Simulation summary

According to PBEsol0, potassium gold sulfide (KAuS) [Cmcm] (ε = -2.4% along [001], all other strain components zero) has a calculated minimum direct energy gap of 3.507 eV.
At the PBEsol level, zirconium nitride (ZrN) [P63/mmc] (at the lattice parameters of NbN) (remark: without LO-TO splitting) shows a top zone-centre optical mode of 699 cm-1.